First-principles data

Crystal  Symmetry  Case  Functional  Remark  Result
baddeleyite TiO2  -  F-on-O substitution (F_O), atomic position 4e: 0.44, 0.18, 0.65  DD-RSH-CAM  further charges may be stable  transition level below conduction band (+1/0) 0.98 eV
tetragonal La2RhIr3Ga4  P-4m2  -  DFT (r2SCAN)  -  field gradient's asymmetry (La) 0.26
BeTe(110) covered by Ca2N  -  -  r²SCAN with HSE06 band edges  this method failed its lab check  electron barrier 0.68 eV; hole barrier 1.73 eV
Ge(111) covered by MoN  -  -  DFT (r2SCAN)  -  interface energy 0.56 J/m²
monoclinic Ca3Pd2Au2  C2/m  -  DFT (r2SCAN)  -  field gradient Vzz (Au) 24.0 ×10²¹ V/m²; field gradient's asymmetry (Au) 0.06
orthorhombic Na3NpO4(OH)2  Fdd2  electrons as charge carriers  r²SCAN + spin-orbit coupling  The undoped crystal's own electrons and holes change the coefficient by 10 μV/K or more up to 10¹⁸ per cm³ at 600 K and up to 10²⁰ at 900 K, and the second set's often at heavier doping and lower temperature too. Those values, of which some even have their sign reversed, hang on the gap, and on giving electrons and holes the same relaxation time. r2SCAN usually makes a gap too narrow. HSE06 gives these bands a gap of 3.14 eV; The electrons are so heavy that they may hop rather than move in bands, which the calculation assumes  Seebeck coefficient at 900 K (doping 1e+20 per cm³) -407 μV/K; Seebeck coefficient at 900 K (doping 1e+21 per cm³) -215 μV/K
tetragonal Na2Ti2Sb2O  I4/mmm  121Sb nuclear gamma resonance (NGR) spectrum  DFT (r2SCAN)  -  isomer shift against InSb (Sb) 1.05 mm/s; quadrupole coupling (Sb) 2.41 mm/s; field gradient Vzz (Sb) -5.50 ×10²¹ V/m²; field gradient's asymmetry (Sb) 0.54
tetragonal SrRhO3  I4/mcm  -  hybrid DFT (HSE06)  -  sizes of the largest moments within atomic spheres (Rh) 0.61 μB; sizes of the largest moments within atomic spheres (O) 0.17 μB
tetragonal MgPdPt2B  P4/mmm  -  DFT (r2SCAN)  -  field gradient Vzz (Pd) -2.40 ×10²¹ V/m²
monoclinic Mn(SeO4)2  C2/m  -  r²SCAN+rVV10  -  rms displacement along one axis at 0 K (Mn) 0.044 Å; rms displacement along one axis at 0 K (Se) 0.041 Å; rms displacement along one axis at 0 K (O) 0.066 Å
Au2AlBi  R-3m  -  DFT (r2SCAN)  -  field gradient Vzz (Au) 4.25 ×10²¹ V/m²; field gradient's asymmetry (Au) 0.00; quadrupole coupling size (Au) 56.2 MHz; highest NQR line (Au) 28.1 MHz
tetragonal Rh3Pt5  P4/mmm  -  r²SCAN + spin-orbit coupling  -  magnetic anisotropy constant 1.30 MJ/m³; magnetic anisotropy energy 0.32 meV per magnetic atom; magnetic anisotropy field 15 T; magnetic hardness parameter 5.99; bound on the energy product 9 kJ/m³
orthorhombic Ba2PtH6  Cmce  temperature: 300 K  DFT (r2SCAN)  -  heat capacity weighted anharmonic linewidth percent of frequency 2.7
α-quartz SiO2  P3_221  N-vacancy pair (N_O–v_O)  DFT (r2SCAN)  N_O–v_O(+1) is lower with its parts further apart; N_O–v_O(0) is lower with its parts further apart  metastable transition level above valence band (+1/0) 2.96 eV
tetragonal B2AsP  P-4m2  native B interstitial (B_i)  r²SCAN with HSE06 band edges  further charges may be stable  transition level above valence band (+1/0) 0.70 eV; transition level below conduction band (+1/0) 1.10 eV; transition level above valence band (0/-1) 1.25 eV; transition level below conduction band (0/-1) 0.56 eV
cubic CaCu3Ir4O12  Im-3  -  DFT (r2SCAN)  -  field gradient Vzz (Ir) 8.97 ×10²¹ V/m²
AgIrF5  C2/c  193Ir Mössbauer spectrum  DFT (r2SCAN)  -  quadrupole splitting (Ir) -2.40 mm/s; field gradient Vzz (Ir) -14.2 ×10²¹ V/m²; field gradient's asymmetry (Ir) 0.79
4H-SiC(000-1) covered by ZrFe2  -  -  DFT (r2SCAN)  -  interface energy 0.66 J/m²
orthorhombic Ba3PtAu2  Cmmm  -  DFT (r2SCAN)  -  field gradient Vzz (Pt) -0.80 ×10²¹ V/m²; field gradient's asymmetry (Pt) 0.92
SrCa7Mn6Al2O20  P1  -  DFT (r2SCAN)  -  Curie Weiss temperature -225 K
orthorhombic Ag2RuO4  Pnma  -  DFT (r2SCAN)  -  magnon bandwidth 29 meV
tetragonal WNi3Pt12  P4/mmm  -  DFT (r2SCAN)  -  field gradient Vzz (W) 1.21 ×10²¹ V/m²; field gradient's asymmetry (W) 0.00
Cr4RhPd  F-43m  -  r²SCAN + spin-orbit coupling  -  magnetic anisotropy constant 0.65 MJ/m³; magnetic anisotropy energy 0.082 meV per magnetic atom
tetragonal CaRhPtGa2  P4/nmm  -  DFT (r2SCAN)  -  field gradient Vzz (Pt) -5.67 ×10²¹ V/m²; field gradient's asymmetry (Pt) 0.00
rhombohedral Ca4Au2Ge  R-3m  197Au nuclear gamma resonance (NGR) spectrum  DFT (r2SCAN)  -  quadrupole splitting (Au) -0.29 mm/s; field gradient Vzz (Au) -2.69 ×10²¹ V/m²; field gradient's asymmetry (Au) 0.00
monoclinic SrCaAl  C2/m  -  DFT (r2SCAN)  -  states at Fermi level 0.56 per eV per atom; unenhanced Sommerfeld coefficient 3.99 mJ/(mol K²)
NaZr2(AsO4)3  R-3c  at 300 K  DFT (r2SCAN)  -  lattice thermal conductivity within one 100 nm grain (c) 1.4 W/(m K)
tetragonal CaAuIn3  I4mm  -  DFT (r2SCAN)  -  field gradient Vzz (Au) -15.4 ×10²¹ V/m²; field gradient's asymmetry (Au) 0.00
rhombohedral Y4IrAg3  R-3m  -  DFT (r2SCAN)  -  field gradient Vzz (Ir) 9.55 ×10²¹ V/m²; field gradient's asymmetry (Ir) 0.00; quadrupole coupling size (Ir) 189 MHz; highest NQR line (Ir) 94.3 MHz
tetragonal FeCoIr6  P4/mmm  -  r²SCAN + spin-orbit coupling  -  magnetic anisotropy constant 1.90 MJ/m³; magnetic anisotropy energy 0.65 meV per magnetic atom
orthorhombic GdPtAl  Pnma  -  DFT (r2SCAN)  -  field gradient Vzz (Pt) 32.3 ×10²¹ V/m²; field gradient's asymmetry (Pt) 0.36
Ag2B2SeS3  C2  -  DFT (r2SCAN)  -  hole polaron mass 1.2 m_e